First-principles data

gamma-germanium nitride in Fd-3m, #227 by optB86b-vdW (remark: doubtful: it includes the strain energy of another functional's geometry) -> energy relative to the I-43d phase -20.27 meV atom⁻¹
γ-silicon nitride by LDA (remark: doubtful: it includes the strain energy of another functional's geometry) -> energy relative to the I-43d phase -9.83 meV atom⁻¹